DFT results

crystal, symmetry, case, theory, remark, result
Al2PAs, R3m, -1.5% uniaxial strain along [0001], PET-MAD-S 1.6+D3(BJ) (machine-learned potential), -, V/N 21.2 Å³/atom
Pt3Au, No. 221, -, revPBE, -, D(E) averaged from about 0.2 eV below to about 0.2 eV above EF 1.019 states/eV per atom; mean magnitude of the group velocity on the Fermi surface 4.118 10⁵ m/s
MoNbN2, No. 123, -, PBEsol, -, ΔHf -0.74 eV atom⁻¹
NiFe, Fd-3m, -, r2SCAN, doubtful: it includes the strain energy of another functional's geometry, energy per atom referenced to the R-3m atomic arrangement -16.20 meV atom⁻¹